DFT results

Calculations on a surface Pt atom (bonded to 9 Pt, and to Ge of the adsorbate; 0.1 Å above the adsorbate-free surface's top heavy atom) beside the adsorbed product of the step GeH4 → GeH3* + H* on bare Pt(111) slab (coverage 0.94 per nm²) with r²SCAN ΔSCF on r²SCAN+rVV10 geometries (remark: its lab check passed, but had no case like this; the program warned about the relaxation's electronic state; the product may have lower forms) yield a BE(Pt 4f7/2) relative to the Fermi edge with single-line experimental calibration of 71.40 eV, a Pt 4f7/2 chemical shift referenced to the substrate's own Pt 4f7/2 line of 0.34 eV, an initial-state component of the Pt 4f7/2 binding energy shift with respect to the substrate line of -0.11 eV and a Pt 4f7/2 final-state shift vs. the substrate line of 0.45 eV.

With PBEsol on rescaled r²SCAN geometries, we obtain for a free-standing 1.14 nm thick (110) film of WSi2 (I4/mmm) (5 atomic layers, with 5.6 N atoms/nm² adsorbed in an ordered layer on the top face) (remark: not checked against measurements) a nitrogen adsorption energy ΔE_ads per adatom (referenced to ½ N2, negative if favorable, without zero-point correction) of -0.63 eV.

With HSE, we obtain for the calcium-manganese pair (Ca_Ga–Mn_Ga) in wurtzite GaN (charge -1, spin 2, about Cs symmetry, nucleus: N with 1 Mn at 1.87 Å, 2 Ga at 1.91 Å and 1 Ca at 2.26 Å, 1.87 Å from the atom with the most spin) a ¹⁴N Fermi contact hyperfine constant of -1.41 MHz, a dipolar hyperfine coupling T of ¹⁴N (A∥ = A_iso + 2T) of -2.07 MHz, a CQ(¹⁴N) of -2.27 MHz, a η_EFG of 0.25, a Voronoi spin population of the atom of -0.055 electrons and an integrated s spin density inside the atomic PAW sphere of -0.004 electrons.

With r²SCAN, we obtain for an O atom (bonded to 1 In and 2 Ga; 2.44 Å from the defect) at an O vacancy holding one H (charge +1; as H on metal; the missing O was bonded to 2 Ga and 1 Zn; nearest metals Ga at 1.7 Å, Ga at 2.2 Å, Zn at 2.7 Å, Ga at 2.9 Å and Ga at 3.5 Å) in amorphous InGaZnO_x (In/Ga/Zn molar ratio 1/4/1) (remark: such values missed their lab check; a learned potential made the glass) an oxygen-17 quadrupolar coupling C_Q of 4.90 MHz and a quadrupolar asymmetry of 0.68.